DFT results

1. Si-I, Bi_Si–N_Si center, defect charge 0, point group C3v: PBEsol at r²SCAN's lattice average N–Si bond length (3 bonds of the defect N, 64-site supercell, single k-point) 1.847 angstrom